Simulation summary

Formula, System, Method, Result
transition state of the gas-phase ligand exchange Al(N(CH3)2)3 + Si2H6 → AlH(N(CH3)2)2 + CH3N(CH3)SiH2SiH3, via the spin-singlet route, ωB97X-D3(BJ), d(Al–N) of the breaking bond 1.85 Å; Mayer bond order for the Al-N bond being cleaved 0.80; d(Si–H) of the breaking bond 1.56 Å; Mayer bond order for the Si-H bond being cleaved 0.62; length of the forming Al–H bond 1.86 Å; Mayer bond order between the bond-forming Al and H atoms 0.35
AlN model cluster Al(OH)2(H2O)-NHAl(OH)2(H2O) at the second transition state of its aluminum–nitrogen bond scission by H2SO4 in aqueous medium, "3 further explicit waters, etchant at 1 mol/L, its parts already together, a path on which the metal first binds the new group; at this point: Al-N breaks and H transfer", B3LYP-D4/C-PCM, aluminum–nitrogen separation along the bond to the leaving group 3.506 Å; magnitude of the imaginary frequency ν‡ 70 1/cm